Calculations on a Co atom occupying an Ag lattice site in gamma-CuTi-type AgTi (substituted fraction x = 1/16) with mBEEF yield a density of states N(E) averaged over approximately E_F ± 0.4 eV of 0.550 states/eV per atom. With OFR2, we obtain for a Sn atom occupying a Pd lattice site in In3Pd2 (space group P-3m1, No. 164) (Sn doping level: 16.7%) a density of states N(E) averaged over approximately E_F ± 0.4 eV of 0.364 states/eV per atom. With BEEF-vdW, we obtain for SnTaHfSe6 (space group Cm, No. 8) a density of states N(E) averaged over approximately E_F ± 0.4 eV of 0.300 states/eV per atom. With GGA-PBEsol, we obtain for HfCoAs (space group Pnma) a density of states N(E) averaged over approximately E_F ± 0.4 eV of 0.437 states/eV per atom. Calculations on a neutral N interstitial defect in RuTa3 (space group Pm-3n, No. 223) (simulation box of 32 atoms) with vdW-DF3-opt1 yield a density of states N(E) averaged over approximately E_F ± 0.4 eV of 0.629 states/eV per atom. Calculations on a neutral Cu vacancy in CuNi3Ti2 (space group P-3m1, No. 164) (simulation box of 36 atoms) with r²SCAN yield a density of states N(E) averaged over approximately E_F ± 0.4 eV of 0.835 states/eV per atom. Calculations on Nb5Ti (space group C2/m, No. 12) with LDA yield a density of states N(E) averaged over approximately E_F ± 0.4 eV of 1.478 states/eV per atom. With r2SCAN+SOC, we obtain for Ti substituting for Sc (next to 3 As, 1 Ge and 2 Se) in Sc4GeAs2Se (space group P2/m) (25% Ti) a density of states N(E) averaged over approximately E_F ± 0.4 eV of 0.355 states/eV per atom. With r²SCAN, we obtain for CuCo3TaTi (space group R3m, No. 160) a density of states N(E) averaged over approximately E_F ± 0.4 eV of 1.236 states/eV per atom. Calculations on MoVS2Se2 (space group Cm, No. 8) with TM yield a density of states N(E) averaged over approximately E_F ± 0.4 eV of 0.239 states/eV per atom, a spin polarization P close to the Fermi level of -34.80 % and a maximum site-projected spin moment of 0.828 μ_B. Calculations on Fe3B (space group Pnma) with GGA-PBEsol yield a density of states N(E) averaged over approximately E_F ± 0.4 eV of 1.014 states/eV per atom, a spin polarization P close to the Fermi level of 9.79 % and a maximum site-projected spin moment of 2.063 μ_B. With r²SCAN, we obtain for a neutral Si vacancy in Zn2CaSrSi2 (space group P-3m1, No. 164) (simulation box of 24 atoms) a density of states N(E) averaged over approximately E_F ± 0.4 eV of 0.356 states/eV per atom. With r²SCAN, we obtain for Ni5CoMn2 (space group P4/mmm, No. 123) a density of states N(E) averaged over approximately E_F ± 0.4 eV of 0.632 states/eV per atom, a spin polarization P close to the Fermi level of -41.54 % and a maximum site-projected spin moment of 3.646 μ_B. With LDA, we obtain for neutral antisite Ag on the Au sublattice (10-fold site) in In2Ag2Au7 (space group C2/m, No. 12) (simulation box of 33 atoms) a density of states N(E) averaged over approximately E_F ± 0.4 eV of 0.306 states/eV per atom. Calculations on a neutral S vacancy (site 4 of 5) in TaHf2S5Te (space group P3m1, No. 156) (simulation box of 36 atoms) with r²SCAN yield a density of states N(E) averaged over approximately E_F ± 0.4 eV of 0.421 states/eV per atom. With MS0, we obtain for a W atom occupying a Sc lattice site in ZrScN2 (space group P4/mmm, No. 123) (W doping level: 10%) a density of states N(E) averaged over approximately E_F ± 0.4 eV of 0.240 states/eV per atom. Calculations on a Mn atom occupying a Ni lattice site (site 3 of 4) in Bi3In3Ni4 (space group Pm, No. 6) (Mn doping level: 12.5%) with GGA-PBEsol yield a density of states N(E) averaged over approximately E_F ± 0.4 eV of 0.623 states/eV per atom, a spin polarization P close to the Fermi level of -8.24 %, a total spin magnetic moment of the cell of 3.512 μ_B and a maximum site-projected spin moment of 3.454 μ_B. With HISS, we obtain for Sr5As3 (space group P63/mcm, No. 193) a density of states N(E) averaged over approximately E_F ± 0.4 eV of 0.204 states/eV per atom. With HSE, we obtain for InLa4Cl5 (space group P-1, No. 2) a density of states N(E) averaged over approximately E_F ± 0.4 eV of 0.373 states/eV per atom. With HSE, we obtain for a neutral O interstitial defect in Y3MgN (space group Pm-3m, No. 221) (simulation box of 40 atoms) a density of states N(E) averaged over approximately E_F ± 0.4 eV of 0.583 states/eV per atom. Calculations on neutral antisite Pt on the Ge sublattice in Pt2YGe (space group P63/mmc, No. 194) (simulation box of 32 atoms) with GGA-PBEsol yield a density of states N(E) averaged over approximately E_F ± 0.4 eV of 0.449 states/eV per atom. With GGA-PBEsol, we obtain for a neutral Sn vacancy in LaPtSn (space group P31m) (27-atom cell) a density of states N(E) averaged over approximately E_F ± 0.4 eV of 0.462 states/eV per atom. With HSE, we obtain for Sn3Rh4Sr2Sb (space group P-4m2, No. 115) a density of states N(E) averaged over approximately E_F ± 0.4 eV of 0.419 states/eV per atom. With optPBE-vdW, we obtain for As substituting for Sb (8-fold site) in La3TiSb5 (space group P63/mcm) (1 in 20) a density of states N(E) averaged over approximately E_F ± 0.4 eV of 0.393 states/eV per atom. With GAM, we obtain for Al4Pd3Ca2Ge (space group P-4m2, No. 115) a density of states N(E) averaged over approximately E_F ± 0.4 eV of 0.447 states/eV per atom. With r²SCAN, we obtain for a Zr atom occupying a Ti lattice site (site 2 of 3) in VTi7C4 (space group R3m, No. 160) (Zr doping level: 7.14%) a density of states N(E) averaged over approximately E_F ± 0.4 eV of 0.594 states/eV per atom. With TM, we obtain for NiCoCa2O2 (space group I-42m, No. 121) a density of states N(E) averaged over approximately E_F ± 0.4 eV of 0.437 states/eV per atom, a spin polarization P close to the Fermi level of -80.89 % and a maximum site-projected spin moment of 1.027 μ_B. With HSE, we obtain for Al4N2PSb (space group Amm2, No. 38) a density of states N(E) averaged over approximately E_F ± 0.4 eV of 0.112 states/eV per atom. Calculations on MoTiHf2N2 (space group Amm2, No. 38) with HSE yield a density of states N(E) averaged over approximately E_F ± 0.4 eV of 0.348 states/eV per atom. With r²SCAN, we obtain for Co5Fe2 (space group C2/m, No. 12) a density of states N(E) averaged over approximately E_F ± 0.4 eV of 0.751 states/eV per atom, a spin polarization P close to the Fermi level of -65.40 % and a maximum site-projected spin moment of 2.831 μ_B. Calculations on Sr3Ca2Sb3 (space group P63/mcm) with r2SCAN+SOC yield a density of states N(E) averaged over approximately E_F ± 0.4 eV of 0.286 states/eV per atom. With r²SCAN, we obtain for CrPd14Te (space group P4/mmm) a density of states N(E) averaged over approximately E_F ± 0.4 eV of 1.174 states/eV per atom, a spin polarization P close to the Fermi level of 22.14 % and a maximum site-projected spin moment of 3.516 μ_B.